Simulation summary

Cu3Ni2 (C2/m, No. 12) by DFT (PBEsol) => electronic DOS in a window of about ±0.2 eV centered on the Fermi energy 0.784 states/eV per atom, spin polarisation in the vicinity of the Fermi level -19.84 %, maximum site-projected spin moment 0.127 Bohr magnetons
CdZn2Mg3Te6 (P31m, No. 157), (10-10) facet, 20.1 Å thick layer by DFT (PBEsol) => surface energy σ 0.30 J/m^2
ZrHfBa2O6 (Fm-3m, No. 225), neutral Zr on the Hf site, 40-atom simulation cell by r2SCAN+rVV10 => calculated largest energy gap near the Fermi level 3.845 eV, calculated HOMO-LUMO gap 3.845 eV
TiHfSi2 (Pmc21, No. 26), neutral Hf monovacancy (site 1 of 2), 32-atom simulation cell by DFT-LDA => mean outward relaxation of the nearest neighbours around the defect -0.083 Å, displacement d_max of the most displaced host atom 0.125 Å
CrNaSe2 (R-3m, No. 166) by DFT-LDA => maximum site-projected spin moment 3.313 Bohr magnetons; vs experiment: ordered moment 2.36 μB (for Cr, powder neutron diffraction)
AuTe2I (Pmma, No. 51) by rVV10 (remark: doubtful: it includes the strain energy of another functional's geometry) => enthalpy of formation -0.17 eV per atom
Na3SbSe3S (R3m, No. 160) by r2SCAN meta-GGA => low-frequency dielectric constant 14.1
HgRu3C (R-3m, No. 166) by RPBE => magnetic moment per atom 0.14 μ_B/atom